Simulation summary

When Sn₄GeSSe₉ (space group No. 8) is calculated with r2SCAN+D3(BJ)+SOC, the hole mass (harmonic mean over directions) is 0.503 m_e.
We ran DFT-r2SCAN on ordered Ba₀.₇₅Sr₀.₂₅O (space group No. 38) and found that its hole mass (harmonic mean over directions) is 2.079 m_e.
When CsCuTiSe3 (space group P21/m) is calculated with DFT-r2SCAN (remark: doubtful: the gap is so narrow that the bands may be inverted), the hole mass (harmonic mean over directions) is 0.664 m_e.
We ran DFT-HSE06 on Al₄PAs₂Sb (space group No. 82) and found that its hole mass (harmonic mean over directions) is 0.276 m_e.